hydrogen interstitial (H_i) in amorphous Ga-Zn oxide with Ga:Zn = 2:1, charge -1, hydroxyl O bonded to Zn at 1.94, 2.03 and 2.10 Å, next O at 1.88 Å from H; DFT-r2SCAN (remark: a learned potential made the glass; this method's wavenumbers just missed their lab check); harmonic O-H stretching frequency: 3340 1/cm; length of the O–H bond: 0.984 angstrom; Bader charge of H: 0.61 e
gaseous Ti(C5H5)(C3H3N2)Cl2 (C3H3N2 has SMILES c1cn[n-]c1), from the crystal with space group Pbca, 8 formula units per primitive cell; rev-vdW-DF2; total dipole moment μ_tot: 4.88 D; mean Ti-Cl bond length: 2.263 angstrom; mean Ti-N bond length: 2.044 angstrom; mean Ti-C bond length: 2.372 angstrom
the gas-phase reaction WF4 + NH3 → WF3(NH2) + HF; transition-state theory on ωB97M(2)//PBE0-D3(BJ) (remark: not checked against measurements; the barrier from the reactants' complex may be much higher); log10 of the pseudo-first-order rate coefficient (s⁻¹) at 200 °C under 100 Pa of the co-reactant: -4.3; log10 of the pseudo-first-order rate coefficient (s⁻¹) at 300 °C under 100 Pa of the co-reactant: -3.0; log10 of the pseudo-first-order rate coefficient (s⁻¹) at 400 °C under 100 Pa of the co-reactant: -2.1
a-InGaZnO (In:Ga:Zn = 1:3:6), Ga atom (neighbours O at 1.82, 1.87, 1.92 and 2.06 Å; H at 1.71 Å; nearest metal Zn at 2.92 Å; 1.71 Å from the defect) at interstitial H (charge -1; as H on metal; nearest metals Ga at 1.7 Å, Zn at 1.8 Å, Ga at 2.2 Å, Ga at 2.6 Å and In at 3.5 Å); HSE06 on r2SCAN geometries (remark: such values missed their lab check; a learned potential made the glass; usually not the lowest form at this charge); quadrupole interaction constant C_Q of the ⁷¹Ga nucleus: 13.9 MHz; quadrupolar asymmetry parameter ηQ: 0.87
reaction Mo(CH3NCH2)(N(CH3)2)3* → Mo(N(CH3)2)3* + CH3NCH2* on Mo(321); optB88-vdW//rev-vdW-DF2 (remark: the same calculation in rev-vdW-DF2 missed its lab check); transition-state energy relative to the adsorbed reactant: 0.46 eV
wurtzite AlN (space group P63mc), S on N's site, in its lowest form at each charge; DD-r2SCAN (remark: not checked against measurements); relaxation volume of the defect with charge 0: 14.4 Å3; strain derivative of the formation energy in charge state 0 under tensile biaxial strain in the (001) plane: -249 meV/%; strain derivative of the defect formation energy for uniaxial stress along [100] (tensile strain positive), charge state 0, minimum over defect orientations: -94 meV/%; strain derivative of the defect formation energy for uniaxial stress along [100] (tensile strain positive), charge state 0, maximum over defect orientations: -79 meV/%
alpha-quartz SiO2 (space group P3221), Zr_Si–Va_O complex, charge -1, spin 1/2, about C1 symmetry, nucleus: O with 2 Si at 1.59 to 1.68 Å, 3.81 Å from the atom with the most spin; DD-PBE0 on HSE06 geometries; isotropic hyperfine interaction with the oxygen-17 nucleus: -14.1 MHz; axial component of the ¹⁷O hyperfine tensor, (A∥ − A_iso)/2: -1.51 MHz; quadrupolar coupling constant χ of oxygen-17: -5.12 MHz; spin-up minus spin-down electron count in the atom's Voronoi cell: 0.013 electrons
amorphous-phase InGaZnO4, O atom (bonded to 1 In, 1 Ga and 2 Zn; 3.07 Å from the defect) at an O vacancy (charge +2; the missing O was bonded to 1 In, 2 Ga and 1 Zn; nearest metals Ga at 2.3 Å, In at 2.4 Å, Ga at 2.5 Å, Ga at 2.8 Å and Zn at 2.9 Å); DFT-r2SCAN (remark: such values missed their lab check; a learned potential made the glass); C_Q(¹⁷O): 3.08 MHz; quadrupolar asymmetry parameter ηQ: 0.13
gaseous SiF(NHMe), name: fluoro(methylamido)silicon; binary-encounter-Bethe (BEB) theory on Hartree-Fock orbitals with an ωB97M-V threshold (remark: not checked against measurements); maximum total ionisation cross section by electron impact: 8.74 Å²; electron energy at the ionization cross section maximum: 78 eV
isolated neutral Li–Ga diatomic system, lowest-energy state found, zero impact parameter, as a function of c.m. collision energy; scalar-relativistic PBE0 (remark: not checked against measurements); minimum interatomic separation R_min in a collision at 1000 eV: 0.2687 angstrom; minimum interatomic separation R_min in a collision at 3000 eV: 0.1596 angstrom
wurtzite AlN with B on 4.17% of the cation sites, (0001) film at -2% biaxial strain, one quasi-random Al46B2N48 cell; DFT-r2SCAN (remark: not checked against measurements); κ⊥ (static, perpendicular to c, fixed strain): 7.65; ε33^S (static): 9.06
OH-terminated m-HfO2(-111) (terminal OH: 2.3 nm⁻², bridging OH: 2.3 nm⁻²), I atom (in HfI2; bonded to Hf) of the adsorbed product of the step O-H* + O-HfI3* → (O)2HfI2* + HI (earlier: HfI4 binds at O-H and loses I as HI), surface coverage 0.76 nm⁻²; r2SCAN ΔSCF on r2SCAN+rVV10 geometries (remark: not checked against measurements; the product may have lower forms); I 3d5/2 XPS chemical shift referenced to the I atom bonded to Hf in the free HfI4 molecule: -2.15 eV; initial-state I 3d5/2 chemical shift referenced to Hf-bonded I in the free HfI4 molecule: -1.48 eV; electronic relaxation part of the iodine 3d5/2 XPS shift, referenced to I attached to Hf in HfI4 vapour: -0.67 eV